| crystal | symmetry | case | functional | result |
|---|---|---|---|---|
| Bi2S3 | - | sheet | DFT-PBE | ionization potential 6.47 eV |
| HfSrSb2Se2 | P4mm, tetragonal | - | DFT-PBE | lowest optical phonon at the zone centre (negative if imaginary) -31.93 cm⁻¹ |
| W2Al3 | Fmmm | - | DFT-PBE | lowest optical phonon at the zone centre (negative if imaginary) -37.77 cm⁻¹ |
| InCuCl4 | P2/m, monoclinic | pressure: 2 GPa | PET-OMAD-S+D3(BJ) (machine-learned potential) | volume 19.8 Å³/atom |